Calculated properties

## S-substitutional Sn in freestanding ML 2H-WS2
hybrid DFT (HSE06) results
remark: such sites, shapes and spins missed their lab check
net spin magnetic moment (q = -1): 1 μ_B
separation between the Sn atom and its closest neighbour, W, for q = -1: 2.89 Å
Q_B(Sn) at q = -1: 0.39 e
net spin magnetic moment (q = -2): 0.0 μ_B
separation between the Sn atom and its closest neighbour, W, for q = -2: 2.85 Å
Q_B(Sn) at q = -2: 0.25 e

## C_Si + H near the 4H-SiC/SiO2 interface (polar faces), Si-face (0001) 4H-SiC under study at interface 1 with SiO2, defect depth 3.2 Å in the 4H-SiC
hybrid DFT (HSE06) results
remark: one site in one model; the passivant doesn't stay bonded at the defect
net spin moment, q = 0: 1 μ_B
maximum Hirshfeld spin moment on a single atom (C), charge state 0: 0.48 μ_B